DFT results

crystal	space group	case	method	remark	computed band gap [eV]
LaLuCo2Si2	Imma, orthorhombic	-	hybrid DFT (HSE06)	doubtful	0.26
In2AlN3	I-4m2, tetragonal	-0.75% isotropic strain within the (001) plane	GW (G₀W₀@r2SCAN)	-	1.42